crystal  space group  case  method  remark  result
TlSmS2  R-3m  holes  r2SCAN + spin-orbit coupling  -  highest power factor normalised by the relaxation time at 300 K 2.7 ×10¹⁰ W/(m K² s); highest power factor normalised by the relaxation time at 600 K 7.4 ×10¹⁰ W/(m K² s); highest power factor normalised by the relaxation time at 900 K 17 ×10¹⁰ W/(m K² s)
MgCd3Te4  Amm2  -  HSE06 + spin-orbit coupling  -  σaa/τ at zero doping and T = 900 K 0.00016 ×10¹⁸ per Ω m s; ratio of b-axis electrical conductivity to relaxation time at 900 K without doping 0.00015 ×10¹⁸ per Ω m s; c-axis electrical conductivity per relaxation time σ/τ of the undoped material at 900 K 0.00015 ×10¹⁸ per Ω m s
BiZrO4  P-1  -  DFT-r2SCAN  -  vibrational Helmholtz energy A_vib at 50 K 60 meV/atom; vibrational Helmholtz energy A_vib at 100 K 58 meV/atom; vibrational Helmholtz energy A_vib at 200 K 47 meV/atom; vibrational Helmholtz energy A_vib at 298 K 28 meV/atom; vibrational Helmholtz energy A_vib at 600 K -66 meV/atom; vibrational Helmholtz energy A_vib at 1000 K -248 meV/atom
LiAlSiO4·H2O  Pna2_1  -  DFT-r2SCAN  -  root mean square displacement (RMSD) of Li along the crystallographic a axis at 298 K 0.130 Å; RMS atomic displacement (Li, b axis, 298 K) 0.112 Å; root-mean-square displacement of lithium along the c axis at 298 K 0.102 Å; root mean square displacement (RMSD) of Al along the crystallographic a axis at 298 K 0.074 Å; RMS atomic displacement (Al, b axis, 298 K) 0.076 Å; root-mean-square displacement of aluminum along the c axis at 298 K 0.073 Å
LaI3  Cmcm  electrons  r2SCAN + spin-orbit coupling  -  S (600 K, doping 1e+18 cm⁻³) -625 uV/K; S (600 K, doping 1e+19 cm⁻³) -427 uV/K; S (600 K, doping 1e+20 cm⁻³) -233 uV/K; S (600 K, doping 1e+21 cm⁻³) -67 uV/K
MgCdTe2  P-4m2  at 300 K  r2SCAN+rVV10  -  median mean free path Λ of thermal energy carriers 110 nm; median vg (heat carriers) 1.7 km s⁻¹; median lifetime of heat-carrying phonons 62 ps
SrAl2H2  P-3m1  -  DFT-r2SCAN  -  % change in a per 1% change in cell volume 0.21; relative change in cell parameter c (%) for a relative volume change of 1% 0.58
BaCaCr2O8  P-3m1  -  DFT-r2SCAN  has imaginary modes; without LO-TO splitting  highest Γ-point phonon frequency 986 cm^-1
lead fluoride sulfate  C2/c  -  DFT-r2SCAN  -  ωLO,max 1179 cm^-1
Sr2ZnAsP  Cmc2_1  -  DFT-r2SCAN  signs depend on the cell's orientation  second-order non-linear optical coefficient d33 -22.8 pm/V; second-order non-linear optical coefficient d32 8.72 pm/V; second-order non-linear optical coefficient d31 -3.66 pm/V
BaSn2O3  Cmcm  for T = 300 K  DFT-r2SCAN  -  median vg (heat carriers, lowest-κ direction) 1.4 km s⁻¹; median phonon scattering time for heat-carrying modes in the direction of poorest heat conduction 5.9 ps
CaGe4O9  C2  -  DFT-r2SCAN  -  average Ca vibrational frequency ωav 177 cm^-1; average Ge vibrational frequency ωav 294 cm^-1; average O vibrational frequency ωav 494 cm^-1
Sc3PdAu2In3  P-62m  -  DFT-r2SCAN  without LO-TO splitting  highest Γ-point phonon frequency 211 cm^-1
BaMn2O(PO4)2  C2  -  r2SCAN+U  -  highest lattice vibrational frequency 1155 cm^-1; highest zone-centre LO frequency 1155 cm^-1; mean phonon frequency 453 cm^-1; Debye temperature ΘD based on the mean phonon frequency ⟨ω⟩ 870 K; maximum phonon gap 232 cm^-1; vibrational zero-point energy 84.3 meV/atom
LiC5H3O2N4·2H2O  P1  -  DFT-r2SCAN  signs depend on the cell's orientation  second-order non-linear optical coefficient d31 0.48 pm/V; second-order non-linear optical coefficient d16 -0.39 pm/V; second-order non-linear optical coefficient d32 0.27 pm/V; second-order non-linear optical coefficient d13 0.14 pm/V
La3AgO6  P2/m  -  DFT-r2SCAN  -  formation energy per atom -2.86 eV per atom